1. Hf2WSi2 (100) surface (No. 127), 16.5 Å thin film: MS-PBEl calculated band gap 0.0 eV
2. ordered In0.75Al0.25N (11-20) surface (No. 166), 8.0 Å thin film: hybrid DFT (HSE06) calculated band gap 0.2 eV
3. TiNbAl4 (No. 6): MS-PBEl calculated band gap 0.0 eV
4. Mg2La3B (No. 10): DFT (r2SCAN) calculated band gap 0.0 eV
5. CrIr5RhPd (No. 123): DFT (r2SCAN) calculated band gap 0.0 eV
6. YFBr2 (No. 71), sheet, number of layers: 3: HSEsol calculated band gap 4.9 eV
7. BaCaCdPAs (110) surface (No. 36), 12.7 Å thin film: HSE12s calculated band gap 1.3 eV
8. ZrTaW2C4 (No. 11): HSE12s calculated band gap 0.0 eV
9. CdI2-type vanadium(II) bromide (No. 164): GW (G₀W₀@r2SCAN) (remark: not the ground state) calculated band gap 3.8 eV
10. ScHfRuCo (110) surface (No. 216), 4.4 Å thin film: r2SCAN+rVV10 calculated band gap 0.0 eV
11. Pt7Cu4 (010) surface (No. 2), 4.6 Å thin film: rMS-RPBEl calculated band gap 0.0 eV
12. Ti5O2, (001) film, ~8 Å thick: hybrid DFT (HSE06) calculated band gap 0.0 eV